Ba2S3 (I41md); DD-r²SCANH with spin-orbit coupling; lowest direct band-to-band transition energy minus band gap in DD-r2SCANH 0.00 eV
Zn3(BO3)(PO4) (Pna21); DD-r²SCANH with spin-orbit coupling; lowest direct band-to-band transition energy minus band gap in DD-r2SCANH 0.20 eV
cubic perovskite KTaO3; DD-r²SCANH with spin-orbit coupling; lowest direct band-to-band transition energy minus band gap in DD-r2SCANH 0.57 eV
Ta2Mo2O11 (R-3m); DD-r²SCANH with spin-orbit coupling; lowest direct band-to-band transition energy minus band gap in DD-r2SCANH 0.00 eV
CdAlAsSe (R3m); DD-r²SCANH with spin-orbit coupling; lowest direct band-to-band transition energy minus band gap in DD-r2SCANH 0.00 eV
GaGeO3 (P-31m); DD-r²SCANH with spin-orbit coupling; lowest direct band-to-band transition energy minus band gap in DD-r2SCANH 0.08 eV
BeSiP2 (I-42d); DD-r²SCANH; lowest direct band-to-band transition energy minus band gap in DD-r2SCANH 0.00 eV
Ba3Hf2O7 (I4/mmm); DD-r²SCANH with spin-orbit coupling; lowest direct band-to-band transition energy minus band gap in DD-r2SCANH 0.05 eV
ZnGe3Nb2O9 (Cm); DD-r²SCANH with spin-orbit coupling; lowest direct band-to-band transition energy minus band gap in DD-r2SCANH 0.46 eV
Ho3GaS6 (Cmc21); DD-r²SCANH (remark: 4f levels left out); lowest direct band-to-band transition energy minus band gap in DD-r2SCANH 0.02 eV
cubic CaSiO3 perovskite (Pm-3m); DD-r²SCANH; lowest direct band-to-band transition energy minus band gap in DD-r2SCANH 1.09 eV
aragonite CaCO3 (Pnma); DD-r²SCANH; lowest direct band-to-band transition energy minus band gap in DD-r2SCANH 0.01 eV
HgZn3Te4 (I-42m); DD-r²SCANH with spin-orbit coupling; lowest direct band-to-band transition energy minus band gap in DD-r2SCANH 0.00 eV
Zn6VO4(PO4)3 (P1); DD-r²SCANH with spin-orbit coupling; lowest direct band-to-band transition energy minus band gap in DD-r2SCANH 0.02 eV
Cs3GeSe3 (C2/c); DD-r²SCANH with spin-orbit coupling; lowest direct band-to-band transition energy minus band gap in DD-r2SCANH 0.01 eV
CaBi2O4 (C2/m); DD-r²SCANH with spin-orbit coupling; lowest direct band-to-band transition energy minus band gap in DD-r2SCANH 0.21 eV
Bi2Pt2O7 (Fd-3m); DD-r²SCANH with spin-orbit coupling; lowest direct band-to-band transition energy minus band gap in DD-r2SCANH 0.11 eV
monoclinic Ag2CO3; DD-r²SCANH with spin-orbit coupling; lowest direct band-to-band transition energy minus band gap in DD-r2SCANH 0.79 eV
ScGaO3 (C2/m); DD-r²SCANH with spin-orbit coupling; lowest direct band-to-band transition energy minus band gap in DD-r2SCANH 0.00 eV
La2ZnO4 (P42/ncm); DD-r²SCANH with spin-orbit coupling; lowest direct band-to-band transition energy minus band gap in DD-r2SCANH 0.00 eV
Na2In2SiS6 (Cc); DD-r²SCANH with spin-orbit coupling; lowest direct band-to-band transition energy minus band gap in DD-r2SCANH 0.00 eV
Mg6SiO8 (Fm-3m); DD-r²SCANH; lowest direct band-to-band transition energy minus band gap in DD-r2SCANH 0.02 eV
Y3IrO6 (R-3); DD-r²SCANH with spin-orbit coupling; lowest direct band-to-band transition energy minus band gap in DD-r2SCANH 0.00 eV
half-Heusler LiCdP (F-43m); DD-r²SCANH with spin-orbit coupling; lowest direct band-to-band transition energy minus band gap in DD-r2SCANH 0.00 eV
orthorhombic PbZrO3; DD-r²SCANH with spin-orbit coupling; lowest direct band-to-band transition energy minus band gap in DD-r2SCANH 0.00 eV
Zn2PN3 (Cmc21); DD-r²SCANH with spin-orbit coupling; lowest direct band-to-band transition energy minus band gap in DD-r2SCANH 0.80 eV
KLi2As (Pmmn); DD-r²SCANH with spin-orbit coupling; lowest direct band-to-band transition energy minus band gap in DD-r2SCANH 0.00 eV
Ca4ZnO5 (I4); DD-r²SCANH with spin-orbit coupling; lowest direct band-to-band transition energy minus band gap in DD-r2SCANH 0.04 eV
Ca2Bi10O17 (P1); DD-r²SCANH with spin-orbit coupling; lowest direct band-to-band transition energy minus band gap in DD-r2SCANH 0.05 eV
tetragonal SrHfO3 (I4/mcm); DD-r²SCANH with spin-orbit coupling; lowest direct band-to-band transition energy minus band gap in DD-r2SCANH 0.00 eV
Ba2ZnSe3 (Pnma); DD-r²SCANH with spin-orbit coupling; lowest direct band-to-band transition energy minus band gap in DD-r2SCANH 0.00 eV
AcAlO3 (Pm-3m); DD-r²SCANH with spin-orbit coupling; lowest direct band-to-band transition energy minus band gap in DD-r2SCANH 0.00 eV